{"formula": "FeCo3Zn2", "sg": "Cmmm", "xc": "r²SCAN", "Fermi-level density of states [per eV per atom]": 0.63}
{"formula": "Zr3TiTe4", "sg": "Pmn21", "xc": "r²SCAN", "Fermi-level density of states [per eV per atom]": 0.30}
{"formula": "Chevrel-phase BaMo6S8", "xc": "r²SCAN", "Fermi-level density of states [per eV per atom]": 0.22}
{"formula": "TiIr3Zn2", "sg": "Cmmm", "xc": "r²SCAN", "Fermi-level density of states [per eV per atom]": 0.18}
{"formula": "YBiPuO2", "sg": "I4mm", "xc": "r²SCAN", "Fermi-level density of states [per eV per atom]": 0.53}
{"formula": "Ca2Au12Zn5", "sg": "R-3m", "xc": "r²SCAN", "Fermi-level density of states [per eV per atom]": 0.32}
{"formula": "YMg4Au", "sg": "P-62m", "xc": "r²SCAN", "Fermi-level density of states [per eV per atom]": 0.60}
{"formula": "CaAu4ZnGa2", "sg": "R-3m", "xc": "r²SCAN", "Fermi-level density of states [per eV per atom]": 0.29}
{"formula": "TiSiS", "sg": "P4/nmm", "xc": "r²SCAN", "Fermi-level density of states [per eV per atom]": 0.22}
{"formula": "Ca2Cu15Al2", "sg": "R-3m", "xc": "r²SCAN", "Fermi-level density of states [per eV per atom]": 0.38}
{"formula": "MgNb3Fe8", "sg": "R3m", "xc": "r²SCAN", "Fermi-level density of states [per eV per atom]": 0.82}
{"formula": "FeCo2Zn", "sg": "P4/mmm", "xc": "r²SCAN", "Fermi-level density of states [per eV per atom]": 0.40}
{"formula": "CaAu2Zn2", "sg": "I4/mmm", "xc": "r²SCAN", "Fermi-level density of states [per eV per atom]": 0.39}
{"formula": "Na4UHf3S8", "sg": "R-3m", "xc": "r²SCAN", "Fermi-level density of states [per eV per atom]": 0.24}
{"formula": "Y3Cu2Ag4", "sg": "C2/m", "xc": "r²SCAN", "Fermi-level density of states [per eV per atom]": 0.67}
{"formula": "Ca3Au7Si4", "sg": "Imm2", "xc": "r²SCAN", "Fermi-level density of states [per eV per atom]": 0.32}